Simulation summary

amorphous InGaZnO<sub>4</sub> with a low mass density of 5.24 g cm⁻³, O atom (bonded to 1 In, 1 Ga and 1 Zn at 1.82 to 2.12 Å), defect-free, quenched sample 1 | LAK on r2SCAN geometries (remark: such values missed their lab check; a learned potential made the glass) | oxygen-17 quadrupolar coupling C_Q 5.38 MHz